First-principles data

crystal	symmetry	case	theory	remark	result
Si₇C	P4̄3m	-	DFT (PBEsol)	-	density of states within about 0.4 eV of the Fermi energy 0.102 states/eV per atom
ordered Hf₀.₅Zr₀.₅N	P6̄m2	-	DFT (PBEsol)	-	density of states within about 0.4 eV of the Fermi energy 0.265 states/eV per atom
MoTaSe₄	Cm	neutral vacancy on the Mo sublattice, 36-atom host supercell	r²SCAN+rVV10	-	density of states within about 0.4 eV of the Fermi energy 0.385 states/eV per atom
MoW₂TaP₄	Pmm2	-	DFT (PBE)	-	density of states within about 0.4 eV of the Fermi energy 0.406 states/eV per atom
antifluorite dimagnesium stannide	-	neutral Mg interstitial, 24-atom host supercell	DFT (PBEsol)	-	density of states within about 0.4 eV of the Fermi energy 0.190 states/eV per atom
GeSiCSn	R3m	Bi substituting for Ge (3-fold site), 1 in 8	DFT (LDA)	-	density of states within about 0.4 eV of the Fermi energy 0.176 states/eV per atom
WTaS₂Se₂	P3m1	-	rev-vdW-DF2	-	density of states within about 0.4 eV of the Fermi energy 0.374 states/eV per atom
theta-Ga₂Cu	-	neutral Ga interstitial, 24-atom host supercell	DFT (PBE)	-	density of states within about 0.4 eV of the Fermi energy 0.267 states/eV per atom
Mg2AlB6	P6/mmm	neutral N interstitial, 36-atom cell	DFT (r2SCAN)	-	density of states within about 0.4 eV of the Fermi energy 0.133 states/eV per atom
CeMg2Si2-type Pd₂BaAs₂	-	Sb dopant on an As site, Sb doping level: 25%	DFT (PBEsol)	-	density of states within about 0.4 eV of the Fermi energy 0.500 states/eV per atom
Nb₂Ta₂HfC₅	Cm	N dopant on a C site (next to 3 Nb and 3 Ta), 1/15 substitution	revPBE	-	density of states within about 0.4 eV of the Fermi energy 0.301 states/eV per atom
MoTaSe₃Te	P3m1	-	r²SCAN+rVV10	-	density of states within about 0.4 eV of the Fermi energy 0.386 states/eV per atom
A15 triniobium germanide	Pm3̄n	neutral H interstitial defect, 32-atom host supercell	DFT (PBEsol)	doubtful	density of states within about 0.4 eV of the Fermi energy 0.916 states/eV per atom
RuVN	I4̄m2	O dopant on a N site (next to 2 Ru and 4 V), 1/10 substitution	DFT (r2SCAN)	-	density of states within about 0.4 eV of the Fermi energy 0.732 states/eV per atom
Al₃Pd₂	C2/m	Au dopant on a Pd site, 1-in-12 doping, with -1.5% equibiaxial strain parallel to (112̄0)	DFT (PBEsol)	-	density of states within about 0.4 eV of the Fermi energy 0.238 states/eV per atom
CuSnO₂	-	Ga dopant on a Cu site in a sheet, Ga doping level: 25%	DFT (PBEsol)	doubtful: the average over energy may be far from the value at the Fermi level itself, and can even change the other way	density of states within about 0.4 eV of the Fermi energy 0.170 states/eV per atom
ordered Si₁.₅Ge₀.₅C	P2₁	-	optB86b-vdW	-	density of states within about 0.4 eV of the Fermi energy 0.182 states/eV per atom
hexagonal yttrium disilicide	-	In dopant on a Si site, 1/16 substitution	DFT (PBEsol)	-	density of states within about 0.4 eV of the Fermi energy 0.491 states/eV per atom
ZrTiSi2	Pm	-	DFT (PBEsol)	doubtful: the average over energy may be far from the value at the Fermi level itself, and can even change the other way	density of states within about 0.4 eV of the Fermi energy 0.367 states/eV per atom
B20 MnSi	P213	Zn substituting for Si, 12.5% Zn	DFT (PBEsol)	-	density of states within about 0.4 eV of the Fermi energy 0.774 states/eV per atom; degree of spin polarisation around EF -13.25 %; net spin magnetization integrated over the cell 8.963 μ_B; highest spin moment of any atom 1.491 μ_B
B2 FeTi	-	Ru dopant on a Fe site, 1/16 substitution	DFT (PBEsol)	-	density of states within about 0.4 eV of the Fermi energy 0.402 states/eV per atom
Pb₂CdRh₂Ge	Fmm2	-	DFT (LDA)	-	density of states within about 0.4 eV of the Fermi energy 0.493 states/eV per atom
V₃W₂NbC₃	R3	-	vdW-DF-cx	-	density of states within about 0.4 eV of the Fermi energy 0.481 states/eV per atom; ΔE_mix vs. P3m1 NbVC and P3m1 WVC -10.58 meV/atom
simple cubic germanium	-	-	DFT (LDA)	-	density of states within about 0.4 eV of the Fermi energy 0.465 states/eV per atom
Sn₂AgPd₂	P3m1	neutral antisite Pd on the Ag sublattice, 30-atom host supercell	rev-vdW-DF2	-	density of states within about 0.4 eV of the Fermi energy 0.342 states/eV per atom
Ta5B6	Cmmm	-	DFT (LDA)	-	density of states within about 0.4 eV of the Fermi energy 0.251 states/eV per atom
NbTaCN	R3m	neutral vacancy on the C sublattice, 28-atom host supercell	DFT (r2SCAN)	-	density of states within about 0.4 eV of the Fermi energy 0.315 states/eV per atom
Au₂LiNaGe₂	Imm2	neutral vacancy on the Na sublattice, 24-atom host supercell	DFT (r2SCAN)	-	density of states within about 0.4 eV of the Fermi energy 0.301 states/eV per atom
W₅Ge₃	P6₃/mcm	neutral vacancy on the Ge sublattice, 32-atom host supercell	DFT (PBEsol)	-	density of states within about 0.4 eV of the Fermi energy 0.649 states/eV per atom
NiPtFe₆	Fm3̄m	-	DFT (PBE)	-	density of states within about 0.4 eV of the Fermi energy 1.126 states/eV per atom; degree of spin polarisation around EF -53.02 %; highest spin moment of any atom 2.639 μ_B
Bi₂SnNa	P4/mmm	-	revTPSS	-	density of states within about 0.4 eV of the Fermi energy 0.480 states/eV per atom
AlCuTi₂	Cmmm	Zr dopant on a Ti site, Zr doping level: 6.25%	DFT (PBEsol)	-	density of states within about 0.4 eV of the Fermi energy 0.956 states/eV per atom